Computed values

- wurtzite AlN (space group P63mc), Ge on Al's site next to Mg on Al's site, charge +1, spin 1/2, about Cs symmetry, nucleus: Al with 4 N at 1.89 Å, 2.86 Å from the atom with the most spin: DD-PBE0 on HSE06 geometries (remark: the isotropic part lacks core polarization) ²⁷Al Fermi contact coupling A_iso 9.27 MHz, ²⁷Al dipolar hyperfine coupling b (A∥ = a_iso + 2b) 0.43 MHz
- alpha-alumina, hafnium–hafnium complex (HfAl–HfAl), charge -1, spin 1/2, about Ci symmetry, nucleus: Al with 6 O at 1.85 to 1.99 Å, 3.57 Å from the atom with the most spin, mean of 2 alike: r2SCAN on HSE06 geometries (remark: the isotropic part lacks core polarization) ²⁷Al Fermi contact coupling A_iso 9.20 MHz, ²⁷Al dipolar hyperfine coupling b (A∥ = a_iso + 2b) 0.59 MHz